Calculated properties

Task: estimate the PBEsol result for wurtzite copper(I) iodide in P63mc (remark: doubtful).
Answer: CTE ∥ c at 300 K 11.83 10⁻⁶/K
In the lab, CuI (F-43m) shows a linear thermal expansion coefficient of 19.2 10⁻⁶/K.